Simulation summary

The (010) surface of Rb4P21I (Cmcm) (ending in half a plane of Rb over P) was studied in r2SCAN+rVV10, where its outer atoms move out from slab middle (Rb) equals -0.35 Å.
Within r2SCAN+rVV10, V2MoTe6 (C2/m) is found to have a layer electron affinity of 4.75 eV, a layer thickness between outermost nuclei of 3.73 Å, a layer spacing in the crystal of 7.02 Å and a shortest contact between layers of 3.94 Å.
Within r2SCAN, a self-trapped hole in Ru2Ge3 (Pbcn) (remark: no self-trapped carrier was found) is found to have a trapping energy of 0.00 eV.
monoclinic Y$_{2}$Mo$_{4}$O$_{15}$ (100) (P2$_{1}$/c) (terminated by a half layer of O over O and MoO, from the bulk band edges) was studied in HSE06, where its ionization energy equals 9.53 eV.
Within r2SCAN, tetragonal MgPd$_{4}$Au$_{3}$ (101) (I4/mmm) (terminated by a half layer of Au over Pd, Au, Pd and Mg) is found to have a surface energy of 1.58 J/m2.
Chlorine at the tellurium position neighboring nitrogen at the tellurium position in zinc-blende ZnTe was studied in HSE06 (remark: the host may rearrange around Cl_Te–N_Te(-2); the host may rearrange around Cl_Te(-1)), where its binding energy (positive if they attract) (Cl_Te(-1) + N_Te(-1) → Cl_Te–N_Te(-2)) equals -0.01 eV.
Within r2SCAN with HSE06 band edges, hydrogen at an interstitial site in half-Heusler ScPdSb (F$\bar{4}$3m) is found to have a transition level above valence band (+1/0) of 0.02 eV, a transition level below conduction band (+1/0) of 0.45 eV, a transition level above valence band (0/-1) of 0.02 eV and a transition level below conduction band (0/-1) of 0.45 eV.
Within r2SCAN, a configurationally random alloy of CaAuZn (Imma) is found to have a volume of 21.4 Å³/atom.
An iodine vacancy defect in vacancy-ordered double perovskite cesium hexaiodotellurate (reservoirs: phases into which the host would decompose) was studied in r2SCAN+rVV10 with HSE06 band edges, where its formation energy with Fermi level at valence band top (charge +1) equals -0.12 eV, its formation energy with Fermi level at valence band top (charge 0) equals 0.74 eV and its formation energy with Fermi level at valence band top (charge -1) equals 2.29 eV.
Within HSE06, antimony at the germanium position in α-cristobalite germania (P4$_{1}$2$_{1}$2) is found to have a transition level above valence band (+1/0) of 3.75 eV, a transition level below conduction band (+1/0) of 1.70 eV, a transition level above valence band (0/-1) of 3.79 eV and a transition level below conduction band (0/-1) of 1.65 eV.
Al on Zn's site in wurtzite-stannite Cu2ZnGeS4 (Pmn21) (in the growth that favours it most) was studied in r2SCAN with HSE06 band edges (remark: further charges may be stable), where its formation energy with Fermi level at valence band top (charge +1) equals -0.18 eV, its formation energy with Fermi level at valence band top (charge 0) equals 1.44 eV and its formation energy with Fermi level at valence band top (charge -1) equals 2.90 eV.
Within r2SCAN+U+rVV10, monoclinic C$_{4}$H$_{6}$Mn$_{2}$O$_{6}$ (010) (P2$_{1}$/c) (terminated by H$_{2}$O over O, from the bulk band edges) is found to have an ionization energy of 4.88 eV.
Carbon at the oxygen position neighboring hydrogen at an interstitial site in bixbyite indium(III) oxide was studied in HSE06 (remark: the host may rearrange around C_O–H_i(+5); C_O–H_i(+5) may not be converged; C_O(+6) may not be converged), where its binding energy (positive if they attract) (Fermi level at mid-gap) equals -1.19 eV.
Aluminum at the germanium position in beta-germanium(IV) nitride was studied in DD-RSH-CAM (remark: further charges may be stable), where its transition level above valence band (0/-1) equals 1.40 eV and its transition level below conduction band (0/-1) equals 3.03 eV.
Within r2SCAN with HSE06 band edges, phosphorus at the nitrogen position in wurtzite aluminum nitride (P6$_{3}$mc) is found to have a zero phonon line (electron capture at charge +1) of 4.43 eV, a relaxation energy (electron capture at charge +1) of 0.70 eV, a mean phonon energy (electron capture at charge +1) of 73 meV, a lower bound on the Huang Rhys factor (electron capture at charge +1) of 9.5, a classical barrier to nonradiative capture (electron capture at charge +1) of 4.97 eV and an emission peak if radiative (electron capture at charge +1) of 3.73 eV.
Within HSE06, C2H7GdO8S (P-1) is found to have a calculated layer band gap of 6.76 eV.
Within r2SCAN with HSE06 band edges, zirconium at the scandium position in monoclinic YScO$_{2}$Se (P2$_{1}$/m) (remark: further charges may be stable) is found to have a zero phonon line (hole capture at charge 0) of 2.84 eV, a relaxation energy (hole capture at charge 0) of 0.46 eV, a mean phonon energy (hole capture at charge 0) of 62 meV, a lower bound on the Huang Rhys factor (hole capture at charge 0) of 7.5, a classical barrier to nonradiative capture (hole capture at charge 0) of 3.09 eV and an emission peak if radiative (hole capture at charge 0) of 2.38 eV.
rhombohedral sodium azide (10$\bar{1}$4) (terminated by N over NaN) was studied in r2SCAN, where its surface energy equals 0.38 J/m2.
The (100) surface of PdTe5 (P2/m) (ending in Te over Te and PdTe) was studied in r2SCAN+rVV10, where its outer atoms move out from slab middle (Te) equals 0.08 Å.
tetragonal In$_{2}$GaF$_{5}$ (I4mm) was studied in r2SCAN+rVV10, where its exfoliation energy equals 26.3 meV/Å², its exfoliation energy equals 112 meV/atom, its exfoliation energy without relaxing the layer equals 38.1 meV/Å² and its exfoliation energy from a better stacking equals 29.2 meV/Å².
An antimony-on-bismuth antisite defect in rhombohedral BiSbTe$_{3}$ (R3m) (at the allowed chemical potentials that minimize its formation energy) was studied in r2SCAN+rVV10 with HSE06 band edges, where its formation energy with Fermi level in mid gap equals -0.01 eV.
Within HSE06, an arsenic-on-boron antisite defect neighboring an arsenic-on-boron antisite defect in cubic boron arsenide is found to have a transition level above valence band (+3/+2) of 0.37 eV, a transition level below conduction band (+3/+2) of 1.46 eV, a transition level above valence band (+2/+1) of 0.72 eV, a transition level below conduction band (+2/+1) of 1.11 eV, a transition level above valence band (+1/0) of 1.00 eV and a transition level below conduction band (+1/0) of 0.83 eV.
The (110) surface of LuYO3 (C2) (ending in YO3 over Lu3O3, from the bulk band edges) was studied in HSE06, where its ionization energy equals 6.00 eV.
Within r2SCAN+rVV10 with HSE06 band edges, fluorine at the sulfur position in monoclinic Cu$_{2}$HgSiTe$_{3}$S (Cm) (at the allowed chemical potentials that minimize its formation energy) (remark: further charges may be stable) is found to have a formation energy with Fermi level in mid gap of 1.47 eV.